Computed values

compound  symmetry  case  method  remark  result
oxygen-vacancy–nitrogen complex near the interface of an amorphous Al2O3 film on amorphous InGaZnO4  -  2.4 Å into the amorphous InGaZnO4 from interface 1  HISS  one site in one model; a nearby site is lower; a lower state of another sort isn't counted; includes a wider rearrangement of the stack; the same calculation in HSE06 missed its lab check  Et − Ev (+2/+1), a-InGaZnO4 2.55 eV
D022 VNi3  -  -  LAK  not checked against measurements  ρλ along the a axis at constant λ 13.1 ×10⁻¹⁶ Ω m²; resistivity–mean free path product for transport along c, constant-λ approximation 11.3 ×10⁻¹⁶ Ω m²; (ρ₀λ)_avg, average over transport directions, constant mean free path 12.4 ×10⁻¹⁶ Ω m²
the gas-phase dissociative electron attachment e⁻ + ReBr4 → ReBr3 + Br⁻  -  -  PBE0-D3(BJ)//ωB97X-D3(BJ)  not checked against measurements  0 K thermochemical threshold energy -0.51 eV
TiAl3  I4/mmm, No. 139  cobalt-for-aluminum substitution, the lowest of the inequivalent sites, rich limits set by the pure elements or spontaneous vacancies, ignoring other compounds  PBEsol on r²SCAN geometries  not checked against measurements  Co impurity formation energy in the Ti-rich limit, referenced to bulk Co 0.35 eV; Co impurity formation energy in the Al-rich limit, referenced to bulk Co 0.89 eV
Ge(GeH3)3-H + HO2⁻ reaction (aqueous Ge–H oxidation, Ge cluster model)  -  3 further explicit waters, etchant at 1 mol/L, one-step oxidation  ωB97M-V/C-PCM//B3LYP-D4  this method missed its lab check; the change with temperature is unreliable; probably too high, as this functional overestimates saddles with a long O-O bond; ωB97M-V's barriers for Ge and SiGe are far above those from measured etch rates  per-bond log10 TST rate (rate in s⁻¹) for 1 M etchant at T = 80 °C -8.5
monoclinic HfO2  P21/c  Se on O's site, on the O site with 3 Hf neighbours at a mean 2.08 Å, net spin 0 μB at charge 0 and 1 μB at charge -1  r2SCAN  one charge would lose its carrier to a band; from an extrapolated curve; such values missed their lab check  Franck–Condon energy EFC in final charge state -1, from the ground-state geometry of initial charge state 0 0.59 eV; Huang–Rhys factor on the q = -1 potential energy surface, starting from the q = 0 structure 18
(Mg, Ta)-codoped w-AlN with Mg on 16.7% and Ta on 8.33% of cation sites  -  stress-free, one quasi-random Al36Mg8Ta4N48 cell  r²SCAN+rVV10  not checked against measurements  cell length a 3.180 Å; c-axis lattice parameter 5.024 Å
α-cristobalite SiO2(101) slab with single (Q3) silanols at a coverage of 4.9 nm⁻²  -  N atom (in C8H12HfNO2; bonded to 2 C and Hf) of the adsorbed product of the step O-Hf(C5H5)(NMe2)2* + HCOOH → O-Hf(C5H5)(NMe2)(O2CH)* + HNMe2 (earlier: HfCp(NMe2)3 binds at O-H and loses NMe2 as HNMe2), coverage 0.61 per nm²  r²SCAN+rVV10  the product may have lower forms  minimum N–C bond length 1.44 Å; longest N–C bond length 1.46 Å; r(N-Hf) 2.01 Å; vertical offset Δz from the highest non-H atom of the pre-adsorption surface 1.9 Å
Cu monomer on Mo(110) with a quarter of the first-layer atoms replaced by Cr  -  -  PBEsol  not checked against measurements; the added element's arrangement is assumed  lowest hopping diffusion barrier 0.470 eV
MgZn2-type HfAl2  -  r2SCAN structure  r²SCAN + SOC  -  average Fermi velocity 3.56 ×10⁵ m/s
orthorhombic-phase Hf0.5Zr0.5O2 layer contacted on both sides by W(001), with oxygen added at 6.0 atoms nm⁻²  -  O atom (bonded to 2 Hf at 2.06 to 2.18 Å and 1 W at 2.09 Å; 2.0 Å from the defect's centre; 2.1 Å into the orthorhombic Hf0.5Zr0.5O2 from the electrode's outer plane that the polarization points away from) at an O vacancy (3.9 Å into the orthorhombic Hf0.5Zr0.5O2 from the electrode's outer plane that the polarization points away from) in a stack  r²SCAN ΔSCF  atoms' shifts narrowly missed their lab check; one small model of the interface; the stack has a lower, rebuilt form; includes a wider rearrangement of the stack; the shift's zero is unsure by a few tenths of an eV  core-level O 1s binding-energy shift (relative to the mean line 3 to 5.5 Å from the metal in the orthorhombic Hf0.5Zr0.5O2 without the defect) -0.66 eV
crystalline silicon (Fd-3m) doped to 1.5×10²¹ cm⁻³ with substitutional bismuth (3.12 atomic percent)  -  periodic array of neutral dopants, at the undoped r2SCAN lattice, no spin-orbit coupling  LAK on r²SCAN geometries  not checked against measurements  Fermi energy measured from the bottom of the conduction band for rigid filling of the undoped host bands with as many electrons 0.341 eV; rigid-band density of states at the Fermi level of the undoped host at the same electron concentration 8.1e+21 per eV per cm³
the gas-phase dissociative ionization e⁻ + Rh(CO)3(NO) → Rh(CO)3 + NO⁺ + 2 e⁻  -  -  ωB97M-V//ωB97X-D3(BJ)  not checked against measurements; far from the other functionals  0 K thermochemical threshold energy 10.48 eV
gaseous Ru(dmpd)  -  name: (2,4-dimethylpentadienyl)ruthenium  ωB97M-V without VV10//ωB97X-D3(BJ)  -  μ_tot 1.79 D
monoclinic ZrO2  P2_1/c, No. 14  chromium-for-zirconium substitution, net spin 3 μB at charge -1 and 4 μB at charge -2  HSE06  -  configuration-coordinate difference ΔQ between the q = -1 and q = -2 equilibrium geometries 6.23 amu^½ Å; largest single-atom relaxation between charge states -1 and -2 0.71 Å
bare, unpassivated (10-10) AlN  -  C atom (in C2H6Al; bonded to 3 H and Al, and to Al of the surface) of reacted AlMe3 (split into C2H6Al (on Al and N) and CH3 (on Al)), coverage 1.08 per nm²  PBEsol ΔSCF on r²SCAN+rVV10 geometries  its lab check passed, but had no case like this; other products may be lower  carbon 1s ionisation energy referred to the adsorbate-free surface's vacuum level after calibration against a single measured line 289.05 eV